Computed values

1. lead bromide (PbBr2) in Cmce, no. 64, (001) in-plane biaxial strain of +1%: rev-vdW-DF2 longest distance from Pb to its first shell of neighbours 3.066 Å
2. Pb3Sn3Si2 in Pmm2, no. 25, P = 1 GPa: DFT (PBEsol) longest distance from Pb to its first shell of neighbours 2.940 Å, change in volume -2.207 %
3. SnTi2Pb3O9 in Pm, no. 6, +1.6% strain applied along the [010] axis: DFT (PBE) longest distance from Pb to its first shell of neighbours 2.960 Å, mean transverse strain -0.800 %
4. Pb3Mg2S4Se in Imm2, no. 44, (001) in-plane biaxial strain of +1%: DFT (PBEsol) longest distance from Pb to its first shell of neighbours 3.151 Å, strain normal to the (001) plane -0.679 %
5. Ti2PbSrO6 in Pmm2, no. 25, (100) in-plane biaxial strain of +2.4%: DFT (PBEsol) longest distance from Pb to its first shell of neighbours 2.542 Å, strain normal to the (100) plane -1.516 %
6. PbZrO3 in Amm2, +2% uniaxial strain along [010]: DFT (r2SCAN) longest distance from Pb to its first shell of neighbours 2.657 Å, mean transverse strain -0.616 %
7. PbK4I6 in Pbam, no. 55, +1% strain applied along the [001] axis: DFT (PBEsol) longest distance from Pb to its first shell of neighbours 3.217 Å, mean transverse strain -0.241 %
8. PbSnGe2 in Pmn2_1, no. 31, (001) in-plane biaxial strain of -3%: DFT (r2SCAN) longest distance from Pb to its first shell of neighbours 2.715 Å, strain normal to the (001) plane 2.802 %
9. lead tellurite (PbTeO3) in P2_1/m, no. 11, +1% strain applied along the [010] axis: DFT (r2SCAN) longest distance from Pb to its first shell of neighbours 2.721 Å, mean transverse strain -0.325 %
10. PbLaLiP2 in Pmmm, no. 47, (001) in-plane biaxial strain of -0.75%: DFT (PBE) longest distance from Pb to its first shell of neighbours 2.967 Å, strain normal to the (001) plane 0.401 %
11. PbSi3C2Ge2 in Cmm2, -3% uniaxial strain along [001]: DFT (r2SCAN) longest distance from Pb to its first shell of neighbours 2.663 Å, mean transverse strain 0.861 %
12. CaZrPd2Pb in Cmmm: DFT (PBEsol) longest distance from Pb to its first shell of neighbours 3.529 Å